Computed values

Within r2SCAN + T-matrix and Boltzmann transport, arsenic at the indium position (As_In) in Ga1 In1 O4 Zn1 (R3m, rhombohedral) (ordered model, neutral, 1e20 defects/cm³, 300 K, relaxation-time approximation) (remark: this method missed its lab check; the real, disordered material conducts heat much less well) is found to have a 50% accumulation frequency of the lattice thermal conductivity of 1.4 THz and a phonon MFP at 50% thermal conductivity accumulation of 240 nm. Calcium at the silicon position (Ca_Si) in 3C-SiC (F-43m, cubic) (charge -1, 1 unpaired electron, no free-carrier scattering) was studied in PBEsol (partly with r2SCAN force constants) + T-matrix and Boltzmann transport (remark: the same calculation in r2SCAN missed its lab check on dopants that give free carriers; the defect's scattering is probably a little low; leaves out scattering by the defect's spin or reorientation; may not be converged in the phonon mesh; rough, as it's largely extrapolated to long waves; from a small supercell, whose images affect the defect strongly; sensitive to a small gap between the defect's levels), where its 300 K lattice thermal conductivity at a defect density of 1E21 cm-3 equals 54.1 W/(m K). Within rev-vdW-DF2, the reaction ScHCp2* + H* → ScCp2* + H2* on Al/Sc-terminated Al3Sc(111) (remark: this method puts whole depositions too far uphill) is found to have a ΔrE for separately adsorbed species of 0.54 eV. Within LAK on r2SCAN geometries, an H atom (neighbours Zn at 1.63 Å (which has 2 O), Zn at 1.64 Å (3 O); nearest O at 2.76 and 2.82 Å) at an O vacancy holding one H (charge 0; as H on metal; the missing O was bonded to 1 Ga and 3 Zn; nearest metals Zn at 1.7 Å, Zn at 2.0 Å, Ga at 2.2 Å, Zn at 2.7 Å and Ga at 3.3 Å) in amorphous Ga-Zn oxide (Ga:Zn = 1:1) (remark: a learned potential made the glass; this form is never the stable one in HSE06) is found to have a Ns↑ − Ns↓ in the atom's PAW sphere of 0.028 electrons. substitutional S at a lattice site 0.7 Å below the stepped Ir(211) surface (S relaxes off the site) was studied in r2SCAN+rVV10 on rescaled rev-vdW-DF2 geometries (remark: the same calculation in rev-vdW-DF2 missed its lab check on pure metals; metastable, as the impurity lies lower away from the site), where its energy to replace one iridium atom with sulfur, using gaseous H2S minus H2 as the source and solid iridium as the sink equals -0.32 eV and its impurity segregation energy, E(this site) − E(same site type 4.6 Å deep) equals -3.03 eV. Within r2SCAN ΔSCF on r2SCAN+rVV10 geometries, an S atom (bonded to 2 H, and to Si of the surface) of intact adsorbed H2S on dried amorphous SiO2, with strained, exposed Si and 1.4 free OH per nm² (coverage 0.69 per nm²) (remark: its lab check passed, but had no case like this; one small patch, and a learned potential made the glass; the surface is metastable, as it has a lower form) is found to have a binding energy Eb of the sulfur 2p3/2 level with respect to the vacuum level of the surface without adsorbates (calibrated to one measured line) of 171.73 eV. the CH3* + O* → CH2* + OH* step on the (111) surface of Mo was studied in RPBE//rev-vdW-DF2 (remark: not checked against measurements), where its ΔrE for separately adsorbed species equals 0.34 eV. An O atom (bonded to 3 In and 1 Zn; 3.07 Å from the defect) (the highest in shift of 3 such) at interstitial H (charge -1; as a hydroxyl; nearest metals Zn at 2.3 Å, Zn at 2.5 Å, In at 2.6 Å, In at 2.6 Å and In at 2.9 Å) in amorphous InGaZnO_x (In/Ga/Zn molar ratio 3/1/2) was studied in r²SCAN (remark: not checked against measurements; a learned potential made the glass; it may ionize in a larger cell; metals trap two of the electrons, and in HSE06 such forms are almost never as stable as charge +1; without the cell's charged background, about 0.2 eV higher per unit of positive charge; with the core hole its sign may differ), where its initial-state chemical shift of the O 1s binding energy from its mean in the defect-free film equals 0.16 eV and its initial-state ΔBE(O 1s) vs. the same atom without the defect equals 0.09 eV.